a-InGaZnO4 cooled at a rate of 3 × 10¹² K/s, O atom (of those within 4 Å) whose 1s level changes most at an O vacancy (charge +2) by r2SCAN ΔSCF (remark: not checked against measurements; a learned potential made the glass; without the cell's charged background, about 0.2 eV higher per unit of positive charge; some sites aren't minima in HSE06; some sites include a lasting rearrangement of the glass) → mean O 1s core-level binding-energy shift over 28 sites (relative to the O mean in the defect-free film) 0.36 eV, O 1s chemical shift with respect to the average O 1s binding energy in the defect-free film, lowest of 28 sites -0.37 eV, O 1s core-level binding energy shift relative to the O average in the defect-free film (maximum over 28 sites) 1.10 eV, ΔEB(O 1s) averaged over the 3 sites with a first coordination shell of 2 In and 2 Ga, measured from the mean O value in the film without defects 0.46 eV, O 1s ⟨ΔEb⟩ over the 3 sites with bonds to 2 In, 1 Ga and 1 Zn (zero at the mean O binding energy of the film without defects) 0.29 eV, O 1s ⟨ΔEb⟩ over the 3 sites with bonds to 1 In, 2 Ga and 1 Zn (zero at the mean O binding energy of the film without defects) 0.74 eV
amorphous In-Ga-Zn-O (In:Ga:Zn = 3:1:1), O atom (neighbours Zn at 1.98 Å (which has 5 O), Zn at 2.12 Å (4 O), In at 2.14 Å (6 O), In at 2.23 Å (5 O); 3.48 Å from the defect) at an O vacancy holding one H (charge +1; as H on metal; the missing O was bonded to 2 In and 1 Zn; nearest metals In at 1.8 Å, Zn at 1.9 Å, In at 2.1 Å, In at 3.3 Å and Zn at 3.4 Å) by LAK ΔSCF on r2SCAN geometries (remark: not checked against measurements; a learned potential made the glass; includes a lasting rearrangement of the glass; without the cell's charged background, about 0.2 eV higher per unit of positive charge) → EB(O 1s) − ⟨EB(O 1s, defect-free film)⟩ -0.01 eV
α-quartz SiO2 (space group P3221), interstitial C, charge 0, atom: O with 1 C at 1.24 Å, part of the defect by HSE06 ΔSCF on r2SCAN geometries (remark: such values missed their lab check) → O 1s core-electron binding energy shift (ΔCEBE) relative to the pristine lattice -0.34 eV
HfO2/SiO2 (both amorphous) between (001)-oriented TiN electrodes with O added at an areal density of 1.7 nm⁻², O atom (bonded to 3 Hf at 2.06 to 2.15 Å; 3.6 Å from the defect's centre; 4.5 Å into the amorphous HfO2 from the electrode's outer plane) at Ti on Hf's site (2.1 Å into the amorphous HfO2 from the electrode's outer plane) in a stack by PBEsol ΔSCF on r2SCAN geometries (remark: atoms' shifts narrowly missed their lab check; one small model of the interface; includes a wider rearrangement of the stack) → O 1s core-level shift (CLS) referenced to the same atom in the defect-free cell 0.38 eV, O 1s chemical shift due to initial-state effects, relative to the same atom in the defect-free system 0.36 eV, final-state (screening) contribution to the O 1s binding energy shift relative to the same atom in the defect-free structure 0.02 eV